{"formula": "germanium", "sg": "Fd-3m", "case": "Zn_Ge at the perfect screw dislocation, Burgers vector 1/2⟨110⟩, line along ⟨110⟩, core structure: glide set, reconstructed with a double period, one defect per 16.1 Å of line", "xc": "r2SCAN", "shortest interatomic distance to Zn at the core in charge state -2 [Å]": 2.41, "net atomic charge of Zn at the dislocation core from Löwdin population analysis, charge state -2 [e]": 1.26, "distance r from the core center, most stable site, charge state -2 [Å]": 4.1, "excess Voronoi volume of its most stable site in the clean dislocation core, for charge state -2 [%]": 1.6}